formula  case  functional  remark  isotropic ²⁷Al hyperfine coupling a [MHz]  axial ²⁷Al hyperfine coupling b (A∥ = a + 2b) [MHz]
w-AlN  complex of a vacancy on the N sublattice and a substitutional Ge impurity at the Al site (V_{N}–Ge_{Al}), charge -1, spin 1/2, about Cs symmetry, nucleus: Al with 4 N at 1.89 to 1.90 Å, 3.27 Å from the atom with the most spin, mean of 2 alike  PBEsol on HSE06 geometries  this charge is never the stable one; the isotropic part lacks core polarization  19.0  1.18